Computed values

crystal; case; theory; remark; areal density of contacts from the film's Zr to the electrode's O [per nm²]; shortest length of contacts from the film's Zr to the electrode's O [Å]; mean length of contacts from the film's Zr to the electrode's O [Å]; areal density of contacts from the film's O to the electrode's La [per nm²]; shortest length of contacts from the film's O to the electrode's La [Å]; mean length of contacts from the film's O to the electrode's La [Å]
polar o-phase (Pca21) ZrO₂(001) capacitor with LaO-terminated LaNiO₃(001) top and bottom electrodes shorted together; 8 cation planes thick, cubic perovskite LaNiO3 strained to fit the film, abrupt single-domain model, polarization counted from cubic fluorite, at the interface that the polarization points away from; r2SCAN+rVV10; "not checked against measurements; the electrode is strained by up to 5.7%; an electrode reconstructed"; 3.8; 2.12; 2.12; 15.0; 2.41; 2.45